Relaxed structures from a DFT study of RuCp2 adsorbed on hydroxylated α-Al2O3(1-102), with 4.1 terminal OH and 4.1 bridging OH per nm²

They can include metastable forms and reference structures, such as a clean host or a free molecule. Learned potentials proposed many of the starting structures, and made any amorphous part.

A slab (Al60C10H30O100Ru), relaxed in r2SCAN+rVV10 with the first 65 atoms held:
201
Lattice="10.7983 0 0 0.6738 11.2722 0 0 0 34" pbc="T T F"
H 9.309 0.597 5
H 5.128 2.852 5.002
H 0.938 5.106 5
H 7.551 7.364 5.001
H 3.372 9.616 5.002
O 9.184 0.006 5.743
O 5 2.26 5.744
O 0.815 4.515 5.743
O 7.428 6.771 5.744
O 3.245 9.024 5.744
H 6.199 1.309 6.363
H 2.016 3.564 6.362
H 8.631 5.818 6.363
H 4.444 8.073 6.362
H 11.059 10.328 6.363
O 6.59 0.655 7.027
O 2.405 2.909 7.026
O 9.019 5.164 7.027
O 4.834 7.418 7.027
O 0.65 9.673 7.026
O 1.938 0.255 7.116
O 8.552 2.51 7.116
O 4.368 4.764 7.116
O 10.981 7.018 7.116
O 6.796 9.273 7.116
Al 8.48 0.653 7.254
Al 4.296 2.907 7.255
Al 10.91 5.162 7.255
Al 6.725 7.416 7.255
Al 2.541 9.671 7.255
Al 1.013 1.689 7.575
Al 7.627 3.944 7.575
Al 3.443 6.198 7.575
Al 10.056 8.452 7.575
Al 5.872 10.707 7.576
O 10.252 0.896 8.113
O 4.387 1.123 8.067
O 6.068 3.151 8.114
O 0.202 3.378 8.067
O 1.883 5.405 8.114
O 6.816 5.633 8.067
O 8.497 7.659 8.114
O 2.631 7.887 8.067
O 4.312 9.914 8.114
O 9.245 10.141 8.067
Al 2.867 0.288 8.807
Al 9.481 2.543 8.807
Al 5.297 4.797 8.807
Al 1.112 7.052 8.807
Al 7.726 9.306 8.807
Al 6.195 1.466 8.877
Al 2.01 3.721 8.877
Al 8.624 5.976 8.878
Al 4.439 8.23 8.877
Al 11.053 10.484 8.877
O 7.992 1.322 9.22
O 1.819 1.793 9.235
O 3.807 3.576 9.22
O 8.433 4.047 9.235
O 10.421 5.831 9.22
O 4.249 6.301 9.235
O 6.236 8.085 9.22
O 10.862 8.556 9.235
O 2.051 10.34 9.22
O 6.678 10.811 9.236
O 10.096 2.154 10.538
O 5.911 4.408 10.539
O 1.727 6.662 10.538
O 8.34 8.916 10.536
O 4.155 11.172 10.537
O 5.492 1.723 10.558
O 1.308 3.976 10.558
O 7.921 6.23 10.558
O 3.737 8.484 10.558
O 10.351 10.741 10.556
Al 8.587 0.925 10.901
Al 1.107 2.061 10.93
Al 4.403 3.18 10.902
Al 7.719 4.314 10.931
Al 11.016 5.433 10.901
Al 3.536 6.568 10.931
Al 6.831 7.687 10.901
Al 10.149 8.823 10.93
Al 2.648 9.942 10.901
Al 5.963 11.078 10.93
O 7.097 0.095 11.629
O 1.232 0.349 11.611
O 2.913 2.349 11.632
O 7.845 2.603 11.611
O 9.526 4.602 11.63
O 3.661 4.857 11.614
O 5.341 6.856 11.631
O 10.275 7.111 11.611
O 1.158 9.111 11.629
O 6.089 9.365 11.608
Al 3.038 0.637 12.312
Al 6.354 1.773 12.34
Al 9.653 2.891 12.31
Al 2.171 4.026 12.344
Al 5.468 5.145 12.316
Al 8.784 6.281 12.342
Al 1.285 7.398 12.309
Al 4.599 8.535 12.342
Al 7.896 9.654 12.306
Al 11.214 10.791 12.338
O 4.845 0.543 12.704
O 9.451 0.975 12.684
O 0.663 2.797 12.707
O 5.266 3.23 12.687
O 7.276 5.052 12.709
O 1.081 5.482 12.684
O 3.092 7.304 12.707
O 7.693 7.737 12.683
O 9.706 9.56 12.699
O 3.511 9.993 12.685
O 2.324 0.904 14.008
O 6.95 1.378 14.021
O 8.94 3.156 14.004
O 2.768 3.633 14.026
O 4.758 5.413 14.014
O 9.38 5.884 14.02
O 0.568 7.663 14.004
O 5.196 8.138 14.021
O 7.179 9.925 13.994
O 1.013 10.392 14.018
Al 5.458 0.154 14.434
Al 8.745 1.233 14.362
Al 1.278 2.408 14.439
Al 4.566 3.487 14.37
Al 7.893 4.66 14.439
Al 0.372 5.736 14.361
Al 3.71 6.916 14.44
Al 6.991 7.994 14.364
Al 10.321 9.171 14.425
Al 2.807 10.248 14.366
O 4.69 1.8 15.131
O 0.505 4.057 15.132
O 7.124 6.313 15.147
O 2.935 8.565 15.131
O 9.55 10.819 15.118
O 10.559 1.573 15.184
O 6.372 3.828 15.184
O 2.179 6.084 15.18
O 8.806 8.341 15.162
O 4.613 10.592 15.18
Al 7.993 10.021 15.644
Al 3.131 1.008 15.67
Al 9.744 3.259 15.667
Al 5.564 5.517 15.684
Al 1.379 7.766 15.657
Al 6.464 2.043 15.991
Al 2.274 4.299 15.993
Al 8.873 6.545 16.009
Al 4.711 8.807 15.996
Al 11.31 11.066 15.993
O 6.394 0.182 16.117
O 2.206 2.443 16.129
O 8.823 4.692 16.118
O 4.632 6.952 16.127
O 11.249 9.204 16.114
O 8.354 2.037 16.213
O 4.167 4.297 16.226
O 10.768 6.567 16.243
O 6.601 8.806 16.207
O 2.404 11.063 16.222
H 8.758 1.373 16.87
H 4.55 3.64 16.888
H 0.368 5.902 16.893
H 7.02 8.13 16.858
H 2.797 10.407 16.883
O 9.902 0.416 17.504
O 5.754 2.665 17.507
O 1.565 4.951 17.5
O 8.062 7.138 17.493
O 4.005 9.458 17.505
H 10.855 8.539 18.09
H 8.51 7.568 18.229
H 3.86 8.87 18.247
H 7.437 10.549 18.206
H 10.294 11.077 18.195
H 5.641 2.074 18.252
H 1.462 4.379 18.261
C 10.836 8.526 19.171
C 7.563 10.378 19.265
H 6.54 8.415 19.595
H 9.818 6.591 19.676
H 1.072 10.448 19.685
H 7.942 0.967 19.932
C 10.273 7.514 20.008
C 7.047 9.274 20.009
C 11.363 9.553 20.015
C 7.473 0.028 20.187
Ru 9.207 9.394 20.363
C 10.447 7.917 21.366
C 11.122 9.176 21.371
C 7.299 9.52 21.393
C 7.978 10.772 21.504
H 10.128 7.365 22.237
H 7.025 8.872 22.212
H 0.603 9.742 22.246
H 8.307 11.236 22.421

A slab (Al60C10H30O100Ru), relaxed in r2SCAN+rVV10 with the first 65 atoms held:
201
Lattice="10.7983 0 0 0.6738 11.2722 0 0 0 34" pbc="T T F"
H 9.309 0.597 5
H 5.128 2.852 5.002
H 0.938 5.106 5
H 7.551 7.364 5.001
H 3.372 9.616 5.002
O 9.184 0.006 5.743
O 5 2.26 5.744
O 0.815 4.515 5.743
O 7.428 6.771 5.744
O 3.245 9.024 5.744
H 6.199 1.309 6.363
H 2.016 3.564 6.362
H 8.631 5.818 6.363
H 4.444 8.073 6.362
H 11.059 10.328 6.363
O 6.59 0.655 7.027
O 2.405 2.909 7.026
O 9.019 5.164 7.027
O 4.834 7.418 7.027
O 0.65 9.673 7.026
O 1.938 0.255 7.116
O 8.552 2.51 7.116
O 4.368 4.764 7.116
O 10.981 7.018 7.116
O 6.796 9.273 7.116
Al 8.48 0.653 7.254
Al 4.296 2.907 7.255
Al 10.91 5.162 7.255
Al 6.725 7.416 7.255
Al 2.541 9.671 7.255
Al 1.013 1.689 7.575
Al 7.627 3.944 7.575
Al 3.443 6.198 7.575
Al 10.056 8.452 7.575
Al 5.872 10.707 7.576
O 10.252 0.896 8.113
O 4.387 1.123 8.067
O 6.068 3.151 8.114
O 0.202 3.378 8.067
O 1.883 5.405 8.114
O 6.816 5.633 8.067
O 8.497 7.659 8.114
O 2.631 7.887 8.067
O 4.312 9.914 8.114
O 9.245 10.141 8.067
Al 2.867 0.288 8.807
Al 9.481 2.543 8.807
Al 5.297 4.797 8.807
Al 1.112 7.052 8.807
Al 7.726 9.306 8.807
Al 6.195 1.466 8.877
Al 2.01 3.721 8.877
Al 8.624 5.976 8.878
Al 4.439 8.23 8.877
Al 11.053 10.484 8.877
O 7.992 1.322 9.22
O 1.819 1.793 9.235
O 3.807 3.576 9.22
O 8.433 4.047 9.235
O 10.421 5.831 9.22
O 4.249 6.301 9.235
O 6.236 8.085 9.22
O 10.862 8.556 9.235
O 2.051 10.34 9.22
O 6.678 10.811 9.236
O 10.095 2.154 10.537
O 5.912 4.409 10.537
O 1.726 6.663 10.538
O 8.341 8.916 10.537
O 4.156 11.171 10.536
O 5.493 1.722 10.556
O 1.307 3.977 10.557
O 7.922 6.231 10.558
O 3.736 8.484 10.558
O 10.35 10.738 10.558
Al 8.588 0.924 10.901
Al 1.105 2.06 10.93
Al 4.403 3.179 10.901
Al 7.721 4.315 10.93
Al 11.017 5.434 10.902
Al 3.534 6.569 10.93
Al 6.832 7.687 10.901
Al 10.149 8.822 10.931
Al 2.646 9.941 10.901
Al 5.965 11.078 10.93
O 7.098 0.093 11.63
O 1.23 0.347 11.609
O 2.912 2.348 11.628
O 7.846 2.603 11.611
O 9.527 4.603 11.631
O 3.66 4.857 11.61
O 5.341 6.857 11.629
O 10.275 7.111 11.614
O 1.157 9.11 11.631
O 6.09 9.365 11.611
Al 3.038 0.636 12.306
Al 6.356 1.772 12.339
Al 9.652 2.891 12.311
Al 2.17 4.027 12.34
Al 5.469 5.145 12.309
Al 8.785 6.28 12.343
Al 1.283 7.399 12.316
Al 4.599 8.535 12.341
Al 7.898 9.652 12.31
Al 11.213 10.789 12.341
O 4.848 0.542 12.699
O 9.451 0.974 12.684
O 0.661 2.797 12.704
O 5.266 3.229 12.682
O 7.278 5.052 12.705
O 1.081 5.484 12.686
O 3.091 7.306 12.708
O 7.694 7.737 12.684
O 9.705 9.558 12.707
O 3.509 9.991 12.683
O 2.323 0.906 13.995
O 6.953 1.374 14.02
O 8.939 3.158 14.007
O 2.765 3.63 14.019
O 4.755 5.411 14
O 9.383 5.886 14.025
O 0.573 7.666 14.013
O 5.195 8.138 14.019
O 7.181 9.918 14.005
O 1.011 10.392 14.021
Al 5.461 0.151 14.426
Al 8.749 1.23 14.364
Al 1.275 2.408 14.434
Al 4.56 3.488 14.36
Al 7.892 4.662 14.436
Al 0.382 5.739 14.37
Al 3.707 6.913 14.437
Al 6.986 7.991 14.361
Al 10.322 9.168 14.439
Al 2.807 10.248 14.364
O 4.692 1.8 15.116
O 0.507 4.053 15.131
O 7.119 6.311 15.13
O 2.939 8.567 15.145
O 9.548 10.819 15.131
O 10.554 1.573 15.178
O 6.376 3.827 15.174
O 2.187 6.081 15.183
O 8.792 8.338 15.18
O 4.622 10.595 15.166
Al 3.135 1.004 15.648
Al 9.746 3.262 15.668
Al 5.559 5.513 15.663
Al 1.379 7.77 15.683
Al 7.992 10.022 15.659
Al 6.455 2.048 15.983
Al 2.283 4.295 15.994
Al 8.888 6.553 15.992
Al 4.687 8.797 16.008
Al 11.325 11.059 15.991
O 6.389 0.186 16.119
O 2.209 2.434 16.121
O 8.819 4.696 16.127
O 4.637 6.945 16.116
O 11.244 9.204 16.125
O 8.347 2.044 16.222
O 4.172 4.29 16.206
O 10.781 6.549 16.224
O 6.581 8.819 16.243
O 2.417 11.056 16.204
H 8.739 1.389 16.881
H 4.595 3.622 16.857
H 0.366 5.893 16.887
H 6.981 8.153 16.892
H 2.834 10.374 16.854
O 9.956 0.438 17.505
O 5.722 2.694 17.483
O 1.573 4.919 17.508
O 8.179 7.204 17.498
O 3.869 9.387 17.491
H 6.483 10.663 18.099
H 5.436 2.103 18.19
H 1.456 4.324 18.25
H 4.311 9.836 18.217
H 10.483 11.111 18.238
H 2.188 1.113 18.307
H 8.069 6.628 18.256
H 3.646 3.218 19.162
C 6.513 10.77 19.173
C 2.512 1.29 19.32
H 7.029 1.384 19.41
C 3.253 2.423 19.778
C 6.481 0.572 19.865
H 5.405 8.98 19.95
C 5.941 9.897 20.149
Ru 4.341 0.599 20.352
H 2.269 10.856 20.441
C 2.162 0.503 20.458
C 3.35 2.341 21.2
C 6.302 0.365 21.266
C 6.226 10.434 21.441
C 2.673 1.155 21.621
H 3.846 3.052 21.843
H 6.672 1.002 22.053
H 5.927 10.005 22.385
H 2.569 0.813 22.639

A slab (Al60C10H30O100Ru), relaxed in r2SCAN+rVV10 with the first 65 atoms held:
201
Lattice="10.7983 0 0 0.6738 11.2722 0 0 0 34" pbc="T T F"
H 9.309 0.597 5
H 5.128 2.852 5.002
H 0.938 5.106 5
H 7.551 7.364 5.001
H 3.372 9.616 5.002
O 9.184 0.006 5.743
O 5 2.26 5.744
O 0.815 4.515 5.743
O 7.428 6.771 5.744
O 3.245 9.024 5.744
H 6.199 1.309 6.363
H 2.016 3.564 6.362
H 8.631 5.818 6.363
H 4.444 8.073 6.362
H 11.059 10.328 6.363
O 6.59 0.655 7.027
O 2.405 2.909 7.026
O 9.019 5.164 7.027
O 4.834 7.418 7.027
O 0.65 9.673 7.026
O 1.938 0.255 7.116
O 8.552 2.51 7.116
O 4.368 4.764 7.116
O 10.981 7.018 7.116
O 6.796 9.273 7.116
Al 8.48 0.653 7.254
Al 4.296 2.907 7.255
Al 10.91 5.162 7.255
Al 6.725 7.416 7.255
Al 2.541 9.671 7.255
Al 1.013 1.689 7.575
Al 7.627 3.944 7.575
Al 3.443 6.198 7.575
Al 10.056 8.452 7.575
Al 5.872 10.707 7.576
O 10.252 0.896 8.113
O 4.387 1.123 8.067
O 6.068 3.151 8.114
O 0.202 3.378 8.067
O 1.883 5.405 8.114
O 6.816 5.633 8.067
O 8.497 7.659 8.114
O 2.631 7.887 8.067
O 4.312 9.914 8.114
O 9.245 10.141 8.067
Al 2.867 0.288 8.807
Al 9.481 2.543 8.807
Al 5.297 4.797 8.807
Al 1.112 7.052 8.807
Al 7.726 9.306 8.807
Al 6.195 1.466 8.877
Al 2.01 3.721 8.877
Al 8.624 5.976 8.878
Al 4.439 8.23 8.877
Al 11.053 10.484 8.877
O 7.992 1.322 9.22
O 1.819 1.793 9.235
O 3.807 3.576 9.22
O 8.433 4.047 9.235
O 10.421 5.831 9.22
O 4.249 6.301 9.235
O 6.236 8.085 9.22
O 10.862 8.556 9.235
O 2.051 10.34 9.22
O 6.678 10.811 9.236
O 10.095 2.154 10.537
O 5.911 4.408 10.538
O 1.726 6.663 10.537
O 8.34 8.917 10.538
O 4.156 11.172 10.537
O 5.493 1.722 10.557
O 1.308 3.977 10.557
O 7.921 6.231 10.558
O 3.737 8.485 10.557
O 10.35 10.739 10.558
Al 8.588 0.924 10.901
Al 1.105 2.06 10.93
Al 4.403 3.179 10.901
Al 7.72 4.314 10.931
Al 11.016 5.433 10.901
Al 3.535 6.569 10.93
Al 6.832 7.688 10.902
Al 10.149 8.823 10.931
Al 2.647 9.942 10.901
Al 5.965 11.078 10.931
O 7.098 0.094 11.631
O 1.231 0.348 11.609
O 2.913 2.349 11.63
O 7.845 2.603 11.611
O 9.526 4.603 11.631
O 3.661 4.857 11.612
O 5.342 6.857 11.63
O 10.274 7.111 11.611
O 1.157 9.111 11.63
O 6.091 9.366 11.612
Al 3.04 0.636 12.309
Al 6.356 1.772 12.342
Al 9.651 2.89 12.312
Al 2.171 4.026 12.341
Al 5.468 5.146 12.311
Al 8.784 6.281 12.342
Al 1.283 7.399 12.311
Al 4.6 8.536 12.341
Al 7.897 9.654 12.313
Al 11.213 10.789 12.341
O 4.849 0.543 12.704
O 9.45 0.974 12.684
O 0.662 2.797 12.703
O 5.266 3.229 12.685
O 7.276 5.052 12.706
O 1.081 5.483 12.685
O 3.092 7.305 12.704
O 7.695 7.738 12.686
O 9.705 9.559 12.707
O 3.509 9.992 12.682
O 2.325 0.906 13.999
O 6.952 1.375 14.023
O 8.936 3.158 14.006
O 2.767 3.634 14.024
O 4.754 5.413 14.006
O 9.379 5.885 14.023
O 0.568 7.665 14.005
O 5.198 8.139 14.021
O 7.186 9.921 14.009
O 1.01 10.393 14.02
Al 5.463 0.152 14.436
Al 8.748 1.227 14.366
Al 1.273 2.402 14.432
Al 4.565 3.484 14.364
Al 7.89 4.662 14.437
Al 0.375 5.738 14.363
Al 3.708 6.918 14.433
Al 6.992 7.995 14.367
Al 10.32 9.171 14.438
Al 2.806 10.25 14.364
O 4.69 1.802 15.13
O 0.503 4.053 15.122
O 7.119 6.31 15.133
O 2.936 8.562 15.123
O 9.551 10.818 15.136
O 10.553 1.573 15.172
O 6.37 3.828 15.177
O 2.189 6.081 15.18
O 8.8 8.336 15.185
O 4.619 10.591 15.165
Al 3.129 1.005 15.661
Al 9.744 3.26 15.665
Al 5.561 5.516 15.665
Al 1.38 7.766 15.662
Al 7.99 10.027 15.672
Al 6.459 2.043 15.992
Al 2.275 4.292 15.975
Al 8.889 6.553 15.995
Al 4.701 8.814 15.991
Al 11.328 11.063 15.993
O 6.389 0.188 16.127
O 2.203 2.438 16.121
O 8.821 4.695 16.127
O 4.635 6.953 16.124
O 11.253 9.201 16.122
O 8.352 2.042 16.219
O 4.165 4.302 16.22
O 10.782 6.551 16.22
O 6.593 8.808 16.223
O 2.418 11.056 16.205
H 8.736 1.393 16.888
H 4.555 3.648 16.886
H 0.374 5.891 16.878
H 6.984 8.149 16.881
H 2.852 10.392 16.862
O 9.957 0.437 17.503
O 5.755 2.697 17.498
O 1.562 4.918 17.493
O 8.183 7.192 17.51
O 3.977 9.499 17.473
H 1.383 4.285 18.19
H 3.755 6.339 18.24
H 8.008 6.581 18.228
H 3.737 8.971 18.246
H 5.651 2.127 18.26
H 0.936 8.914 18.348
H 10.607 11.174 18.297
C 3.894 6.501 19.298
H 5.434 8.134 19.366
C 1.153 8.987 19.405
H 2.619 10.681 19.523
C 4.778 7.457 19.894
C 2.028 9.933 20.03
H 2.509 5.015 20.23
H 10.643 7.399 20.277
C 3.238 5.8 20.353
C 0.556 8.195 20.432
Ru 2.719 7.909 20.503
C 4.662 7.346 21.314
C 1.966 9.726 21.442
C 3.712 6.318 21.597
C 1.056 8.652 21.69
H 5.203 7.93 22.042
H 2.507 10.284 22.189
H 3.404 5.992 22.579
H 0.795 8.254 22.659

A slab (Al60C10H30O100Ru), relaxed in r2SCAN+rVV10 with the first 65 atoms held:
201
Lattice="10.7983 0 0 0.6738 11.2722 0 0 0 34" pbc="T T F"
H 9.309 0.597 5
H 5.128 2.852 5.002
H 0.938 5.106 5
H 7.551 7.364 5.001
H 3.372 9.616 5.002
O 9.184 0.006 5.743
O 5 2.26 5.744
O 0.815 4.515 5.743
O 7.428 6.771 5.744
O 3.245 9.024 5.744
H 6.199 1.309 6.363
H 2.016 3.564 6.362
H 8.631 5.818 6.363
H 4.444 8.073 6.362
H 11.059 10.328 6.363
O 6.59 0.655 7.027
O 2.405 2.909 7.026
O 9.019 5.164 7.027
O 4.834 7.418 7.027
O 0.65 9.673 7.026
O 1.938 0.255 7.116
O 8.552 2.51 7.116
O 4.368 4.764 7.116
O 10.981 7.018 7.116
O 6.796 9.273 7.116
Al 8.48 0.653 7.254
Al 4.296 2.907 7.255
Al 10.91 5.162 7.255
Al 6.725 7.416 7.255
Al 2.541 9.671 7.255
Al 1.013 1.689 7.575
Al 7.627 3.944 7.575
Al 3.443 6.198 7.575
Al 10.056 8.452 7.575
Al 5.872 10.707 7.576
O 10.252 0.896 8.113
O 4.387 1.123 8.067
O 6.068 3.151 8.114
O 0.202 3.378 8.067
O 1.883 5.405 8.114
O 6.816 5.633 8.067
O 8.497 7.659 8.114
O 2.631 7.887 8.067
O 4.312 9.914 8.114
O 9.245 10.141 8.067
Al 2.867 0.288 8.807
Al 9.481 2.543 8.807
Al 5.297 4.797 8.807
Al 1.112 7.052 8.807
Al 7.726 9.306 8.807
Al 6.195 1.466 8.877
Al 2.01 3.721 8.877
Al 8.624 5.976 8.878
Al 4.439 8.23 8.877
Al 11.053 10.484 8.877
O 7.992 1.322 9.22
O 1.819 1.793 9.235
O 3.807 3.576 9.22
O 8.433 4.047 9.235
O 10.421 5.831 9.22
O 4.249 6.301 9.235
O 6.236 8.085 9.22
O 10.862 8.556 9.235
O 2.051 10.34 9.22
O 6.678 10.811 9.236
O 10.096 2.153 10.538
O 5.912 4.408 10.537
O 1.726 6.662 10.537
O 8.34 8.917 10.537
O 4.155 11.171 10.537
O 5.493 1.722 10.557
O 1.307 3.976 10.558
O 7.922 6.231 10.558
O 3.737 8.485 10.557
O 10.351 10.739 10.558
Al 8.588 0.925 10.901
Al 1.106 2.06 10.931
Al 4.403 3.179 10.901
Al 7.721 4.314 10.93
Al 11.017 5.433 10.901
Al 3.535 6.568 10.93
Al 6.832 7.688 10.901
Al 10.149 8.823 10.931
Al 2.647 9.942 10.901
Al 5.964 11.078 10.931
O 7.098 0.094 11.63
O 1.231 0.347 11.611
O 2.912 2.347 11.63
O 7.846 2.603 11.612
O 9.527 4.602 11.63
O 3.66 4.856 11.609
O 5.342 6.858 11.63
O 10.274 7.111 11.611
O 1.157 9.111 11.631
O 6.09 9.366 11.612
Al 3.039 0.636 12.311
Al 6.356 1.772 12.341
Al 9.653 2.89 12.313
Al 2.171 4.026 12.341
Al 5.469 5.145 12.309
Al 8.785 6.28 12.342
Al 1.282 7.399 12.311
Al 4.6 8.535 12.341
Al 7.897 9.654 12.311
Al 11.213 10.79 12.342
O 4.847 0.541 12.703
O 9.451 0.974 12.686
O 0.662 2.796 12.707
O 5.265 3.228 12.682
O 7.278 5.051 12.704
O 1.081 5.483 12.684
O 3.092 7.305 12.703
O 7.696 7.738 12.684
O 9.705 9.561 12.706
O 3.511 9.992 12.684
O 2.324 0.901 14.005
O 6.953 1.374 14.021
O 8.941 3.157 14.008
O 2.766 3.628 14.02
O 4.755 5.415 13.999
O 9.382 5.883 14.023
O 0.567 7.666 14.005
O 5.197 8.142 14.024
O 7.184 9.922 14.006
O 1.01 10.394 14.023
Al 5.464 0.154 14.432
Al 8.748 1.231 14.367
Al 1.277 2.408 14.438
Al 4.562 3.486 14.363
Al 7.892 4.661 14.436
Al 0.38 5.735 14.366
Al 3.703 6.911 14.432
Al 6.995 7.992 14.364
Al 10.32 9.171 14.437
Al 2.804 10.247 14.363
O 4.691 1.797 15.122
O 0.508 4.054 15.135
O 7.119 6.31 15.13
O 2.933 8.562 15.122
O 9.549 10.819 15.133
O 10.556 1.573 15.184
O 6.374 3.827 15.166
O 2.185 6.081 15.172
O 8.8 8.336 15.176
O 4.618 10.589 15.179
Al 3.136 1.002 15.662
Al 9.746 3.262 15.672
Al 5.559 5.513 15.661
Al 1.375 7.768 15.664
Al 7.99 10.024 15.666
Al 6.456 2.05 15.992
Al 2.287 4.3 15.994
Al 8.889 6.551 15.991
Al 4.705 8.8 15.975
Al 11.319 11.061 15.995
O 6.39 0.189 16.124
O 2.211 2.437 16.122
O 8.819 4.696 16.127
O 4.633 6.947 16.121
O 11.25 9.204 16.126
O 8.348 2.045 16.223
O 4.174 4.292 16.206
O 10.781 6.55 16.218
O 6.595 8.81 16.22
O 2.414 11.059 16.219
H 8.738 1.387 16.883
H 4.608 3.626 16.863
H 0.368 5.901 16.887
H 6.985 8.156 16.885
H 2.804 10.399 16.878
O 9.942 0.431 17.51
O 5.727 2.732 17.472
O 1.587 4.946 17.502
O 8.184 7.204 17.498
O 3.993 9.426 17.493
H 5.483 2.205 18.244
H 3.805 8.789 18.183
H 6.184 10.887 18.241
H 10.45 11.098 18.234
H 1.562 4.412 18.297
H 8.079 6.631 18.258
H 2.679 2.173 18.367
C 6.317 11.039 19.302
H 7.182 1.399 19.397
C 2.894 2.245 19.424
H 4.365 3.935 19.544
C 6.524 0.716 19.914
C 3.773 3.187 20.05
H 4.929 9.541 20.209
H 1.584 0.657 20.294
C 5.656 10.326 20.346
C 2.298 1.451 20.45
Ru 4.462 1.161 20.517
C 6.401 0.589 21.331
C 3.712 2.976 21.461
C 6.123 10.829 21.598
C 2.801 1.903 21.708
H 6.938 1.165 22.069
H 4.254 3.532 22.21
H 5.811 10.493 22.575
H 2.54 1.504 22.676
